First-principles data

Compound & Space group & Case & Functional & Binding energy below the valence band edge [eV] & BE shift [eV] & Initial-state CLS [eV] & Final-state relaxation component of ΔBE [eV] \\
\hline
monoclinic GeSnTe$_{2}$ & Pm & Ge 3d core-level photoemission, reference: germanium, in space group 227 & r2SCAN & 30.16 & 0.80 & 0.85 & -0.05 \\
CuMnO2 & C2/m & Cu 2p core level, reference: copper, in space group 225 & r2SCAN & 932.16 & -0.54 & -1.19 & 0.65 \\